α-Al2O3 (R-3c), Mg on Al's site, charge 0, spin 1/2, about C1 symmetry, nucleus: O with 3 Al at 1.81 to 1.93 Å and 1 Mg at 1.94 Å, 2.95 Å from the atom with the most spin by PBEsol on HSE06 geometries -> Fermi contact hyperfine coupling a<sub>iso</sub> of ¹⁷O -0.52 MHz, ¹⁷O anisotropic HFCC A<sub>aniso</sub> (A∥ = A<sub>iso</sub> + 2A_aniso) -5.11 MHz, e²qQ/h for ¹⁷O 2.44 MHz, net spin within the atom's Voronoi cell 0.030 electrons
InGaZnO<sub>4</sub> quenched into the amorphous state at 270 K ps⁻¹, Zn atom (bonded to 4 O at 1.94 to 2.08 Å), defect-free, quenched sample 1 by r2SCAN with semicore states (remark: such values missed their lab check; a learned potential made the glass) -> QCC C_Q for Zn-67 18.5 MHz